DFT results

MgAl2O4 [Cmcm] by PBE0 => theoretical max. energy gap near E$_{F}$ 7.942 eV, theoretical HOMO-LUMO energy gap ΔE$_{HL}$ 7.942 eV
HfMgO$_{6}$Sc$_{2}$ [R3], neutral Sc interstitial, 40-atom simulation cell by PBEsol0 => theoretical max. energy gap near E$_{F}$ 4.917 eV, theoretical HOMO-LUMO energy gap ΔE$_{HL}$ 0.000 eV, M$_{tot}$ per cell 1 μB, maximum spin magnetic moment on a single atom 0.163 μB
CdHg$_{2}$MgTe$_{4}$ [P$\bar{4}$2m], Zn substituting for Cd, substitution level 1/4 by DFT-HSE06 => theoretical max. energy gap near E$_{F}$ 1.136 eV, theoretical HOMO-LUMO energy gap ΔE$_{HL}$ 1.136 eV
tetragonal MgTl2SiTe4 [I-42m] by GW (G0W0 from r²SCAN) => theoretical max. energy gap near E$_{F}$ 1.171 eV, theoretical HOMO-LUMO energy gap ΔE$_{HL}$ 1.171 eV